First-principles data

Ca2Ni4AgBi3 (P-4m2) was studied in DFT (PBEsol), where its volume equals 20.1 Å³/atom.

MnZn4Sn (R3m) was studied in DFT (PBEsol), where its volume equals 15.7 Å³/atom.

Within r2SCAN meta-GGA, GeSe2 (Fdd2) (under biaxial strain of +1.2% in the (100) plane) is found to have a volume of 30.9 Å³/atom.

MnRu2 (P-3m1) was studied in TM (remark: not the ground state), where its volume equals 13.3 Å³/atom.

Within EAM (force field), PdNi3 (I4/mmm) is found to have a volume of 12.0 Å³/atom.

Within r²SCAN+D3(BJ), Sn3Se4Te2 (P3m1) (under 3 GPa) is found to have a volume of 26.2 Å³/atom.

Within r²SCAN+D3(BJ)-ATM+SOC, C5H5FIN (P21/m) is found to have a volume of 13.7 Å³/atom.

Within PET-OMat-S+D3(BJ) (machine-learned potential), Sc2CI2 (P-3m1) (-1% biaxial strain in the (0001) plane) is found to have a volume of 22.2 Å³/atom.